1. step in which adsorbed CHCHCHCCHO and adsorbed O react to give adsorbed CCHCHCCHO and adsorbed OH on Ir(111): non-spin-polarized r2SCAN+rVV10//rev-vdW-DF2 in VASP (remark: the same calculation in rev-vdW-DF2 missed its lab check; these minima needn't be the lowest) forward activation energy from the local minimum immediately preceding the transition state 1.264 eV, intrinsic reverse barrier from the local minimum adjoining the transition state on the product side 1.026 eV
2. the reaction cyclo[C(CHCH3)CHCHCHCH]* → cyclo[C(CH)CHCHCHCH]* + CH3* on δ-Ni2Si(100): non-spin-polarized r2SCAN+rVV10//rev-vdW-DF2 in VASP (remark: the same calculation in rev-vdW-DF2 missed its lab check; these minima needn't be the lowest) forward activation energy from the local minimum immediately preceding the transition state 1.234 eV, intrinsic reverse barrier from the local minimum adjoining the transition state on the product side 0.153 eV
3. reaction SiBrCl* → SiBr* + Cl* on C49-TiSi2(021): non-spin-polarized r2SCAN+rVV10//rev-vdW-DF2 (remark: the same calculation in rev-vdW-DF2 missed its lab check; these minima needn't be the lowest) forward activation energy from the local minimum immediately preceding the transition state 0.022 eV, intrinsic reverse barrier from the local minimum adjoining the transition state on the product side 1.284 eV
4. reaction HN(CH3)2* → N(CH3)2* + H* on hexagonal MoSi2(10-11): non-spin-polarized r2SCAN+rVV10//rev-vdW-DF2 in VASP (remark: the same calculation in rev-vdW-DF2 missed its lab check; these minima needn't be the lowest) forward activation energy from the local minimum immediately preceding the transition state 0.488 eV, intrinsic reverse barrier from the local minimum adjoining the transition state on the product side 0.720 eV
5. the reaction CH2NH2* → CH2* + NH2* on Cu(111): non-spin-polarized r2SCAN+rVV10//rev-vdW-DF2 in VASP (remark: the same calculation in rev-vdW-DF2 missed its lab check; these minima needn't be the lowest) forward activation energy from the local minimum immediately preceding the transition state 1.328 eV, intrinsic reverse barrier from the local minimum adjoining the transition state on the product side 0.670 eV
6. the reaction HMe-amd* → Me-amd* + H* on CoSi2(111), HMe-amd: N,N'-dimethylacetamidine, Me-amd: N,N'-dimethylacetamidinate: non-spin-polarized r2SCAN+rVV10//rev-vdW-DF2 in VASP (remark: the same calculation in rev-vdW-DF2 missed its lab check; these minima needn't be the lowest) forward activation energy from the local minimum immediately preceding the transition state 0.462 eV, intrinsic reverse barrier from the local minimum adjoining the transition state on the product side 0.215 eV
7. the reaction CCHCHCHC* → CCHCHCC* + H* on IrAl(110): non-spin-polarized r2SCAN+rVV10//rev-vdW-DF2 in VASP (remark: the same calculation in rev-vdW-DF2 missed its lab check; these minima needn't be the lowest) forward activation energy from the local minimum immediately preceding the transition state 0.856 eV, intrinsic reverse barrier from the local minimum adjoining the transition state on the product side 0.674 eV
8. dissociation of adsorbed Hacac into adsorbed acac and H on Mo(321), Hacac: acetylacetone (enol), acac: acetylacetonate: non-spin-polarized r2SCAN+rVV10//rev-vdW-DF2 (remark: the same calculation in rev-vdW-DF2 missed its lab check; these minima needn't be the lowest) forward activation energy from the local minimum immediately preceding the transition state 0.555 eV, intrinsic reverse barrier from the local minimum adjoining the transition state on the product side 1.671 eV
9. the reaction SiHBr* → SiBr* + H* on ZrSi2(021): non-spin-polarized r2SCAN+rVV10//rev-vdW-DF2 (remark: the same calculation in rev-vdW-DF2 missed its lab check; these minima needn't be the lowest) forward activation energy from the local minimum immediately preceding the transition state 0.271 eV, intrinsic reverse barrier from the local minimum adjoining the transition state on the product side 0.191 eV
10. reaction Al(CH3CH(CH2)CH3)* → Al* + CH3CH(CH2)CH3* on Al3Ti(110): non-spin-polarized r2SCAN+rVV10//rev-vdW-DF2 in VASP (remark: the same calculation in rev-vdW-DF2 missed its lab check; these minima needn't be the lowest) forward activation energy from the local minimum immediately preceding the transition state 1.170 eV, intrinsic reverse barrier from the local minimum adjoining the transition state on the product side 0.671 eV
11. the reaction Ru(dmpd)* + O* → Ru(CH3C(CH)CHC(CH2)CH3)* + OH* on Ru(10-15), dmpd: 2,4-dimethylpentadienyl: non-spin-polarized r2SCAN+rVV10//rev-vdW-DF2 (remark: the same calculation in rev-vdW-DF2 missed its lab check; these minima needn't be the lowest) forward activation energy from the local minimum immediately preceding the transition state 1.422 eV, intrinsic reverse barrier from the local minimum adjoining the transition state on the product side 0.346 eV
12. Ti(NH)F4* → Ti(NH)F3* + F* reaction on TiN(100): non-spin-polarized r2SCAN+rVV10//rev-vdW-DF2 in VASP (remark: the same calculation in rev-vdW-DF2 missed its lab check; these minima needn't be the lowest) forward activation energy from the local minimum immediately preceding the transition state 1.335 eV, intrinsic reverse barrier from the local minimum adjoining the transition state on the product side 0.796 eV
13. reaction CH3CHCH2* → CH2CHCH2* + H* on MnP-type RhSi(011): non-spin-polarized r2SCAN+rVV10//rev-vdW-DF2 (remark: the same calculation in rev-vdW-DF2 missed its lab check; these minima needn't be the lowest) forward activation energy from the local minimum immediately preceding the transition state 0.217 eV, intrinsic reverse barrier from the local minimum adjoining the transition state on the product side 0.396 eV
14. CH3C(CH3)C(CH3)CH3* → CH3C(CH2)C(CH3)CH3* + H* reaction on RuAl(100): non-spin-polarized r2SCAN+rVV10//rev-vdW-DF2 in VASP (remark: the same calculation in rev-vdW-DF2 missed its lab check; these minima needn't be the lowest) forward activation energy from the local minimum immediately preceding the transition state 1.046 eV, intrinsic reverse barrier from the local minimum adjoining the transition state on the product side 1.501 eV
15. reaction Al(Me-amd)I* → Al(Me-amd)* + I* on NiAl(110), Me-amd: N,N'-dimethylacetamidinate: non-spin-polarized r2SCAN+rVV10//rev-vdW-DF2 in VASP (remark: the same calculation in rev-vdW-DF2 missed its lab check; these minima needn't be the lowest) forward activation energy from the local minimum immediately preceding the transition state 0.097 eV, intrinsic reverse barrier from the local minimum adjoining the transition state on the product side 0.120 eV
16. reaction CH3C(CH2)CH3* → CH3C(CH2)CH2* + H* on CsCl-type RuSi(110): non-spin-polarized r2SCAN+rVV10//rev-vdW-DF2 in VASP (remark: the same calculation in rev-vdW-DF2 missed its lab check; these minima needn't be the lowest) forward activation energy from the local minimum immediately preceding the transition state 0.874 eV, intrinsic reverse barrier from the local minimum adjoining the transition state on the product side 0.228 eV
17. reaction Ir(acac)* + H* → Ir* + Hacac* on IrSi(011), Hacac: acetylacetone (enol), acac: acetylacetonate: non-spin-polarized r2SCAN+rVV10//rev-vdW-DF2 in VASP (remark: the same calculation in rev-vdW-DF2 missed its lab check; these minima needn't be the lowest) forward activation energy from the local minimum immediately preceding the transition state 1.020 eV, intrinsic reverse barrier from the local minimum adjoining the transition state on the product side 0.256 eV
18. the reaction Ta(CH3CH(CH2)CH3)F4* + H* → TaF4* + CH3CH(CH3)CH3* on Al3Ta(110): non-spin-polarized r2SCAN+rVV10//rev-vdW-DF2 in VASP (remark: the same calculation in rev-vdW-DF2 missed its lab check; these minima needn't be the lowest) forward activation energy from the local minimum immediately preceding the transition state 0.754 eV, intrinsic reverse barrier from the local minimum adjoining the transition state on the product side 0.974 eV
19. reaction CHNH2* → CHNH* + H* on β-Mo2N(001): non-spin-polarized r2SCAN+rVV10//rev-vdW-DF2 (remark: the same calculation in rev-vdW-DF2 missed its lab check; these minima needn't be the lowest) forward activation energy from the local minimum immediately preceding the transition state 0.806 eV, intrinsic reverse barrier from the local minimum adjoining the transition state on the product side 1.337 eV
20. reaction CCN* → CN* + C* on Mo3Si(110): non-spin-polarized r2SCAN+rVV10//rev-vdW-DF2 in VASP (remark: the same calculation in rev-vdW-DF2 missed its lab check; these minima needn't be the lowest) forward activation energy from the local minimum immediately preceding the transition state 1.212 eV, intrinsic reverse barrier from the local minimum adjoining the transition state on the product side 0.791 eV
21. SiHCl2* → SiCl2* + H* reaction on NbSi2(10-12): non-spin-polarized r2SCAN+rVV10//rev-vdW-DF2 in VASP (remark: the same calculation in rev-vdW-DF2 missed its lab check; these minima needn't be the lowest) forward activation energy from the local minimum immediately preceding the transition state 0.308 eV, intrinsic reverse barrier from the local minimum adjoining the transition state on the product side 0.290 eV
22. CH3CH* → CH3C* + H* reaction on HfSi(210): non-spin-polarized r2SCAN+rVV10//rev-vdW-DF2 (remark: the same calculation in rev-vdW-DF2 missed its lab check; these minima needn't be the lowest) forward activation energy from the local minimum immediately preceding the transition state 1.153 eV, intrinsic reverse barrier from the local minimum adjoining the transition state on the product side 0.784 eV
23. the reaction CH3N* → CH3* + N* on W(110): non-spin-polarized r2SCAN+rVV10//rev-vdW-DF2 (remark: the same calculation in rev-vdW-DF2 missed its lab check; these minima needn't be the lowest) forward activation energy from the local minimum immediately preceding the transition state 1.666 eV, intrinsic reverse barrier from the local minimum adjoining the transition state on the product side 2.192 eV
24. reaction TaNF3* → TaNF2* + F* on ε-TaN(10-11): non-spin-polarized r2SCAN+rVV10//rev-vdW-DF2 (remark: the same calculation in rev-vdW-DF2 missed its lab check; these minima needn't be the lowest) forward activation energy from the local minimum immediately preceding the transition state 0.588 eV, intrinsic reverse barrier from the local minimum adjoining the transition state on the product side 0.378 eV
25. dissociation of adsorbed RhCl(CO) to adsorbed RhCl and CO on RhAl(110): non-spin-polarized r2SCAN+rVV10//rev-vdW-DF2 (remark: the same calculation in rev-vdW-DF2 missed its lab check; these minima needn't be the lowest) forward activation energy from the local minimum immediately preceding the transition state 0.843 eV, intrinsic reverse barrier from the local minimum adjoining the transition state on the product side 0.211 eV